| Compound | System | Functional | Remark | Result |
|---|---|---|---|---|
| Ge-substituted Hf$_{0.5}$Zr$_{0.5}$O$_{2}$ with the tetragonal P42/nmc structure and an Ge cation fraction of 6.25% | in-plane lattice fixed to the polar phase's (111) plane at +2% biaxial strain, most stable orientation of this phase, one Hf$_{15}$Zr$_{15}$Ge$_{2}$O$_{64}$ special quasirandom structure | r2SCAN+rVV10 | this method missed its lab check; the tetragonal cell is distorted, and is tetragonal only on average | mean static permittivity (at fixed strain) 31.1; static permittivity normal to the film (at fixed strain, with its fourfold axis at about 55° to the film's normal) 27.5; lowest principal static permittivity (at fixed strain) 19.5; middle principal static permittivity (at fixed strain) 31.5; highest principal static permittivity (at fixed strain) 42.4 |
| polar Pca2₁ ZrO$_{2}$ with cation-site Nb and anion-site N fractions of 12.5% and 6.25% respectively | zero pressure, one Zr$_{28}$Nb$_{4}$O$_{60}$N$_{4}$ SQS | r²SCAN | - | mean static permittivity (at fixed strain) 28.6; static permittivity along the long axis a (at fixed strain) 23.2; static permittivity along b (at fixed strain) 30.5; static permittivity along the polar axis c (at fixed strain) 32.1 |
| RP-phase Sr$_{2}$TiO$_{4}$ | film orientation: (001), biaxial strain: +1%, SG: I4/mmm, axes: ideal RP cell, a ≤ b, T: 0 K, single domain, constant strain | PBEsol | the same calculation in r2SCAN+rVV10 missed its lab check | mean static permittivity 136; static permittivity normal to the film 18.8; static permittivity along a 194; static permittivity along b 194; static permittivity along c 18.8 |
| HfO$_{2}$ in the tetragonal P42/nmc structure with Be replacing 3.12% of the cations, charge-balanced by vacancies on 1.56% of the O sites | in-plane lattice fixed to the polar phase's (111) plane at 0% biaxial strain, most stable orientation of this phase, one Hf$_{31}$BeO$_{63}$ special quasirandom structure | r²SCAN | the same calculation in r2SCAN+rVV10 missed its lab check; the tetragonal cell is distorted, and is tetragonal only on average; linear only in small fields; the atoms moved further after the cell was relaxed, which leaves some stress | mean static permittivity (at fixed strain) 31.0; static permittivity normal to the film (at fixed strain, with its fourfold axis at about 55° to the film's normal) 28.3; lowest principal static permittivity (at fixed strain) 20.1; middle principal static permittivity (at fixed strain) 33.5; highest principal static permittivity (at fixed strain) 39.5 |
| P21/c monoclinic phase of HfO$_{2}$ with Sc dopants on 3.12% of cation sites and Ta co-dopants on 3.12% | zero pressure, one Hf$_{30}$ScTaO$_{64}$ SQS | r²SCAN | - | mean static permittivity (at fixed strain) 17.9; lowest principal static permittivity (at fixed strain) 14.7; middle principal static permittivity (at fixed strain) 18.6; highest principal static permittivity (at fixed strain) 20.4 |
| polar orthorhombic (Pca21) ZrO$_{2}$ with La on 6.25% of the cation sites and Nb on 6.25% of the cation sites | zero pressure, one Zr$_{28}$La$_{2}$Nb$_{2}$O$_{64}$ SQS | LDA | - | mean static permittivity (at fixed strain) 26.9; static permittivity along the long axis a (at fixed strain) 22.9; static permittivity along b (at fixed strain) 29.4; static permittivity along the polar axis c (at fixed strain) 28.6 |
| cerium-doped HfO$_{2}$ in the polar Pca2_1 phase, Ce on 6.25% of cation sites | (001)-oriented film at -1% biaxial strain, single Hf$_{30}$Ce$_{2}$O$_{64}$ special quasirandom structure | LDA | not checked against measurements | mean static permittivity (at fixed strain) 21.7; static permittivity normal to the film (at fixed strain) 22.2; mean optical permittivity 5.34; static permittivity along the long axis a (at fixed strain) 19.3; static permittivity along b (at fixed strain) 23.4; static permittivity along the polar axis c (at fixed strain) 22.2 |
| Cr-substituted m-phase ZrO$_{2}$ (P21/c) with a Cr cation fraction of 18.8% and a compensating O-vacancy fraction of 4.69% | zero pressure, one Zr$_{26}$Cr$_{6}$O$_{61}$ SQS | PBEsol | the gap is narrow, which makes responses unsure | mean static permittivity (at fixed strain) 20.8; lowest principal static permittivity (at fixed strain) 17.6; middle principal static permittivity (at fixed strain) 22.3; highest principal static permittivity (at fixed strain) 22.5 |
| Be-doped rock-salt MgO (2 Be replacing Mg in 16 formula units) | one quasi-random cell, (001) film at -1% biaxial strain, space group P1, pseudocubic axes a ≤ b, single domain at 0 K and fixed strain | PBEsol | the same calculation in r2SCAN+rVV10 missed its lab check; r2SCAN+rVV10 misses the rise in permittivity seen in real (Be,Mg)O films | mean static permittivity 10.3; static permittivity normal to the film 10.9; static permittivity along a 9.50; static permittivity along b 10.4; static permittivity along c 10.9 |
| Be-doped rock-salt MgO (4 Be replacing Mg in 16 formula units) | one quasi-random cell, (001) film at +1% biaxial strain, space group P1, pseudocubic axes a ≤ b, single domain at 0 K and fixed strain | PBEsol | the same calculation in r2SCAN+rVV10 missed its lab check; r2SCAN+rVV10 misses the rise in permittivity seen in real (Be,Mg)O films | mean static permittivity 10.4; static permittivity normal to the film 9.82; static permittivity along a 10.5; static permittivity along b 10.9; static permittivity along c 9.86 |
| polar orthorhombic (Pca21) ZrO$_{2}$ with Ga on 3.12% of the cation sites and Ta on 3.12% of the cation sites | zero pressure, one Zr$_{30}$GaTaO$_{64}$ SQS | r2SCAN+rVV10 | - | mean static permittivity (at fixed strain) 25.6; static permittivity along the long axis a (at fixed strain) 21.4; static permittivity along b (at fixed strain) 27.6; static permittivity along the polar axis c (at fixed strain) 27.8 |
| P-doped t-Hf$_{0.5}$Zr$_{0.5}$O$_{2}$ (P42/nmc) with 12.5% of cation sites substituted and 3.12% of cation sites vacant for charge compensation | zero pressure, one Zr$_{14}$Hf$_{13}$P$_{4}$O$_{64}$ SQS | r²SCAN | the same calculation in r2SCAN+rVV10 missed its lab check; the tetragonal cell is distorted, and is tetragonal only on average | mean static permittivity (at fixed strain) 28.0; lowest principal static permittivity (at fixed strain) 20.1; middle principal static permittivity (at fixed strain) 30.7; highest principal static permittivity (at fixed strain) 33.1 |
| Sr-substituted m-phase ZrO$_{2}$ (P21/c) with a Sr cation fraction of 6.25% and a compensating O-vacancy fraction of 3.12% | in-plane lattice fixed to the polar phase's (111) plane at +2% biaxial strain, most stable orientation of this phase, one Zr$_{30}$Sr$_{2}$O$_{62}$ special quasirandom structure | PBEsol | not checked against measurements | mean static permittivity (at fixed strain) 21.9; static permittivity normal to the film (at fixed strain, with its long axis at about 55° to the film's normal, its twofold axis at about 55° to the film's normal and the normal within its obtuse angle) 22.2; mean optical permittivity 5.31; lowest principal static permittivity (at fixed strain) 18.7; middle principal static permittivity (at fixed strain) 22.9; highest principal static permittivity (at fixed strain) 24.3 |
| monoclinic (P21/c) Hf0.5Zr0.5O2 with Ce on 6.25% of the cation sites | clamped to the polar phase's (001) plane at +1% biaxial strain, in its own lowest orientation, one quasi-random Hf15Zr15Ce2O64 cell | r²SCAN | not checked against measurements | mean static permittivity (at fixed strain) 20.6; static permittivity normal to the film (at fixed strain, with its long axis along the film's normal and its twofold axis in the film's plane) 17.2; mean optical permittivity 4.86; lowest principal static permittivity (at fixed strain) 16.9; middle principal static permittivity (at fixed strain) 22.2; highest principal static permittivity (at fixed strain) 22.6 |
| HfO$_{2}$ in the tetragonal P42/nmc phase with 3.12% yttrium and 3.12% tantalum substitution on the cation sublattice | zero pressure, one Hf$_{30}$YTaO$_{64}$ SQS | LDA | the same calculation in r2SCAN+rVV10 missed its lab check; the cell is held, and may deform if free | mean static permittivity (at fixed strain) 61.0; lowest principal static permittivity (at fixed strain) 19.1; middle principal static permittivity (at fixed strain) 77.5; highest principal static permittivity (at fixed strain) 86.5 |
| rutile-structured TiO$_{2}$ with Ti-site Zr substitution (6 in 8 f.u.) | single-domain Cm phase at 0 K, one quasirandom cell, lattice parameters fixed at their stress-free values, ideal rutile frame with a ≤ b | PBEsol | the same calculation in r2SCAN+rVV10 missed its lab check; the cell is polar, so this may be a frozen ferroelectric's response; undoped rutile TiO2 comes out much too soft | mean static permittivity 50.2; static permittivity along a 51.4; static permittivity along b 51.4; static permittivity along c 47.7 |
| Al,Y-codoped polar orthorhombic (Pca2_1) ZrO$_{2}$ with Al on 3.12% and Y on 3.12% of the cation sites and compensating vacancies on 1.56% of the O sites | zero pressure, one Zr$_{30}$AlYO$_{63}$ SQS | r2SCAN+rVV10 | - | mean static permittivity (at fixed strain) 25.3; static permittivity along the long axis a (at fixed strain) 20.5; static permittivity along b (at fixed strain) 26.7; static permittivity along the polar axis c (at fixed strain) 28.6 |
| tetragonal (P42/nmc) ZrO2 with La on 6.25% of the cation sites and compensating vacancies on 1.56% of the O sites | clamped to the polar phase's (001) plane at -3% biaxial strain, in its own lowest orientation, one quasi-random Zr30La2O63 cell | LDA | the same calculation in r2SCAN+rVV10 missed its lab check; functionals disagree widely | mean static permittivity (at fixed strain) 34.7; static permittivity normal to the film (at fixed strain, with its fourfold axis along the film's normal) 21.6; lowest principal static permittivity (at fixed strain) 21.5; middle principal static permittivity (at fixed strain) 37.1; highest principal static permittivity (at fixed strain) 45.3 |
| anatase cell of 8 TiO$_{2}$ units with Be occupying 1 of the Ti sites and 1 of the interstitial sites | lowest-energy configuration found, relaxed to zero stress, space group P1, parent anatase axes with a ≤ b, single domain at 0 K and constant strain | r2SCAN+rVV10 with PBEsol's Born charges and ε∞ | this method missed its lab check; the cell is polar, so this may be a frozen ferroelectric's response | mean static permittivity 42.9; static permittivity along a 52.3; static permittivity along b 54.5; static permittivity along c 21.9 |
| Hf$_{0.5}$Zr$_{0.5}$O$_{2}$ in the tetragonal P42/nmc structure with Ba replacing 3.12% of the cations, charge-balanced by vacancies on 1.56% of the O sites | in-plane lattice fixed to the polar phase's (001) plane at +1% biaxial strain, most stable orientation of this phase, one Zr$_{16}$Hf$_{15}$BaO$_{63}$ special quasirandom structure | r²SCAN | the same calculation in r2SCAN+rVV10 missed its lab check; the tetragonal cell is distorted, and is tetragonal only on average | mean static permittivity (at fixed strain) 34.9; static permittivity normal to the film (at fixed strain, with its fourfold axis in the film's plane) 43.3; lowest principal static permittivity (at fixed strain) 22.8; middle principal static permittivity (at fixed strain) 35.3; highest principal static permittivity (at fixed strain) 46.7 |
| perovskite SrTiO$_{3}$ with 2 substitutional In_Ti and 1 V_O in 8 formula units | lowest-energy configuration found, zero stress, space group P1, pseudocubic axes a ≤ b ≤ c, single-domain response at 0 K and constant strain | PBEsol | the same calculation in r2SCAN+rVV10 missed its lab check; the cell is polar, so this may be a frozen ferroelectric's response; omits the quantum motion that keeps real SrTiO3 non-polar | mean static permittivity 99.0; static permittivity along a 129; static permittivity along b 124; static permittivity along c 44.0 |
| Ti-substituted HfO$_{2}$ with the tetragonal P42/nmc structure and an Ti cation fraction of 12.5% | in-plane lattice fixed to the polar phase's (001) plane at -2% biaxial strain, most stable orientation of this phase, one Hf$_{28}$Ti$_{4}$O$_{64}$ special quasirandom structure | LDA | the same calculation in r2SCAN+rVV10 missed its lab check; the tetragonal cell is distorted, and is tetragonal only on average | mean static permittivity (at fixed strain) 34.0; static permittivity normal to the film (at fixed strain, with its fourfold axis along the film's normal) 19.8; lowest principal static permittivity (at fixed strain) 19.6; middle principal static permittivity (at fixed strain) 32.2; highest principal static permittivity (at fixed strain) 50.1 |
| polar orthorhombic (Pca21) Hf0.5Zr0.5O2 with Gd on 6.25% of the cation sites, Ga on 6.25% of the cation sites and compensating vacancies on 3.12% of the O sites | stress-free, one quasi-random Hf14Zr14Gd2Ga2O62 cell | HSE06 | - | mean static permittivity (at fixed strain) 24.6; static permittivity along the long axis a (at fixed strain) 19.8; static permittivity along b (at fixed strain) 24.7; static permittivity along the polar axis c (at fixed strain) 29.4 |
| ferroelectric orthorhombic (Pca2_1) ZrO$_{2}$ with 3.12% uncompensated oxygen vacancies (per O site) | film orientation: (001), biaxial strain: -2%, cell: Zr$_{32}$O$_{62}$ | r2SCAN+rVV10 | not checked against measurements | mean static permittivity (at fixed strain) 23.6; static permittivity normal to the film (at fixed strain) 25.9; mean optical permittivity 5.51; static permittivity along the long axis a (at fixed strain) 20.5; static permittivity along b (at fixed strain) 24.4; static permittivity along the polar axis c (at fixed strain) 25.9 |
| perovskite SrTiO$_{3}$:Ce (1 Ce_Ti per 8 f.u.) | stress-free, space group R3, pseudocubic axes a ≤ b ≤ c, single domain at 0 K and fixed strain | PBEsol | the same calculation in r2SCAN+rVV10 missed its lab check; the cell is polar, so this may be a frozen ferroelectric's response; omits the quantum motion that keeps real SrTiO3 non-polar | mean static permittivity 49.0; static permittivity along a 49.0; static permittivity along b 49.0; static permittivity along c 49.0 |
| t-HfO$_{2}$ (space group P42/nmc) with 6.25% Y on cation sites, 1.56% compensating V_O and 1.56% uncompensated V_O, each per O site | zero pressure, one Hf$_{30}$Y$_{2}$O$_{62}$ SQS | PBEsol | the same calculation in r2SCAN+rVV10 missed its lab check; the tetragonal cell is distorted, and is tetragonal only on average; the atoms moved further after the cell was relaxed, which leaves some stress | mean static permittivity (at fixed strain) 34.3; lowest principal static permittivity (at fixed strain) 22.3; middle principal static permittivity (at fixed strain) 38.1; highest principal static permittivity (at fixed strain) 42.7 |
| monoclinic (P21/c) Hf0.5Zr0.5O2 with Ge on 6.25% of the cation sites and uncompensated vacancies on 3.12% of the O sites | stress-free, one quasi-random Hf15Zr15Ge2O62 cell | PBEsol | not checked against measurements | mean static permittivity (at fixed strain) 20.2; mean optical permittivity 5.26; lowest principal static permittivity (at fixed strain) 17.5; middle principal static permittivity (at fixed strain) 20.8; highest principal static permittivity (at fixed strain) 22.3 |
| Ce-substituted HfO$_{2}$ with the tetragonal P42/nmc structure and an Ce cation fraction of 12.5% | in-plane lattice fixed to the polar phase's (111) plane at +2% biaxial strain, most stable orientation of this phase, one Hf$_{28}$Ce$_{4}$O$_{64}$ special quasirandom structure | LDA | the same calculation in r2SCAN+rVV10 missed its lab check; the tetragonal cell is distorted, and is tetragonal only on average | mean static permittivity (at fixed strain) 32.3; static permittivity normal to the film (at fixed strain, with its fourfold axis at about 55° to the film's normal) 27.0; lowest principal static permittivity (at fixed strain) 24.1; middle principal static permittivity (at fixed strain) 31.8; highest principal static permittivity (at fixed strain) 41.1 |
| rutile TiO2 with 1 Ba for Ti and 1 O vacancy in 12 formula units | lowest arrangement found, stress-free, space group P1, the ideal rutile cell's axes a ≤ b, single domain at 0 K and fixed strain | LDA | the same calculation in r2SCAN+rVV10 missed its lab check; the rutile cell is probably only metastable; the rutile cell is partly reconstructed; the rutile cell can't hold a distortion that may lower it; the cell is polar, so this may be a frozen ferroelectric's response; undoped rutile TiO2 comes out much too soft | mean static permittivity 80.8; static permittivity along a 57.9; static permittivity along b 68.0; static permittivity along c 117 |
| P21/c ZrO$_{2}$ with 6.25% of the cations replaced by Ce | in-plane lattice fixed to the polar phase's (001) plane at +3% biaxial strain, most stable orientation of this phase, one Zr$_{30}$Ce$_{2}$O$_{64}$ special quasirandom structure | r²SCAN | not checked against measurements | mean static permittivity (at fixed strain) 21.4; static permittivity normal to the film (at fixed strain, with its long axis in the film's plane and its twofold axis in the film's plane) 23.4; mean optical permittivity 4.95; lowest principal static permittivity (at fixed strain) 18.3; middle principal static permittivity (at fixed strain) 22.5; highest principal static permittivity (at fixed strain) 23.5 |
| polar orthorhombic (Pca21) Hf0.5Zr0.5O2 with Gd on 3.12% of the cation sites, Ga on 3.12% of the cation sites and compensating vacancies on 1.56% of the O sites | stress-free, one quasi-random Hf15Zr15GdGaO63 cell | HSE06 | - | mean static permittivity (at fixed strain) 23.6; static permittivity along the long axis a (at fixed strain) 20.0; static permittivity along b (at fixed strain) 24.6; static permittivity along the polar axis c (at fixed strain) 26.1 |
| vacancy-compensated La-doped Pca2₁ HfO$_{2}$, La on 6.25% of cation sites and vacancies on 1.56% of O sites | zero pressure, one Hf$_{30}$La$_{2}$O$_{63}$ SQS | HSE06 | - | mean static permittivity (at fixed strain) 22.0; static permittivity along the long axis a (at fixed strain) 19.6; static permittivity along b (at fixed strain) 23.0; static permittivity along the polar axis c (at fixed strain) 23.3 |